AlBN2 (P3m1) | DFT-PBE | cell volume per atom: 8.3 Å^3/atom
orthorhombic Ru2BiKO6 (Imm2, #44), uniaxially strained by -4.5% along [001] | DFT-r2SCAN | cell volume per atom: 12.0 Å^3/atom
orthorhombic Zr2ScKO6 (Amm2, #38) | TPSS | electron band mass: 1.55 m0
orthorhombic ScErC4 (Pmmm, #47) | DFT-r2SCAN | total magnetic moment per atom: 0.47 μB/atom
orthorhombic PtSi (Pnma, #62), under biaxial strain of +3% in the (001) plane, other dimensions fixed | DFT-PBE | density of states N(E) averaged over approximately E_F ± 0.2 eV: 0.257 states/eV per atom | mean in-plane stress σ_∥ (positive = tensile): 9.311 GPa
trigonal Ta5TiC6 (P-3m1, #164) | revTPSS (remark: doubtful: it includes the strain energy of another functional's geometry) | formation energy from the elements: -0.79 eV per atom
tetragonal ZrSi5N8 (I-4, #82), +0.75% (001) biaxial strain | DFT (LDA) | perpendicular strain ε_⊥ along the (001) normal: -1.147 %
cubic HfPbO3, 4 GPa | DFT-PBEsol | hole effective mass (harmonic mean over directions): 0.465 m0
B2 RuZr | DFT (LDA) | formation energy from the elements: -0.66 eV per atom [expt.: formation enthalpy = -150 kJ/mol (calorimetry)]
rhombohedral BiCuTe2 (R3m, #160) | DFT-r2SCAN | density of states N(E) averaged over approximately E_F ± 0.2 eV: 0.353 states/eV per atom | ⟨v_F⟩: 4.140 10⁵ m/s
BiRuSc2O6 (R3) | DFT-PBE | density of states N(E) averaged over approximately E_F ± 0.2 eV: 0.490 states/eV per atom | spin polarisation near the Fermi level: -98.51 % | largest local spin magnetic moment μ_spin: 0.777 Bohr magnetons
monoclinic Nb6As5P (C2, #5), +2% (001) biaxial strain | DFT-PBE (remark: doubtful: the gap is so narrow that the bands may be crossed or inverted) | calculated minimum vertical band gap: 0.025 eV
TiTaO4 (Cmmm) | DFT-PBEsol | total magnetic moment per atom: 0.10 μB/atom
tetragonal WMo2HfN2 (P4mm, #99) | LAK | density of states N(E) averaged over approximately E_F ± 0.2 eV: 0.325 states/eV per atom
SnGeSi10 (Cm), -2.4% biaxial strain in the (010) plane | GFN1-xTB (tight binding) (remark: doubtful: the gap is so narrow that the bands may be crossed or inverted) | calculated E_gap: 0.13 eV
nitratine (NaNO3) (R-3c, #167), strained +2.25% in shear between [0001] and [11-20] | DFT-PBEsol (remark: doubtful) | electron band mass: 2.36 m0